At the DD-PBE0 level, F on O's site in amorphous InGaZnO4 (cooled at 3 K/ps) (at an O site originally bonded to Zn at 1.98 Å, In at 2.15 Å, In at 2.17 Å, In at 2.19 Å) (remark: a learned potential made the glass; not checked against measurements; one site in one model) shows a Fermi level, counted upwards from the conduction band minimum, at which the ion takes two electrons and parts into a neutral O vacancy and a distant ion (charge +1) of 0.45 eV.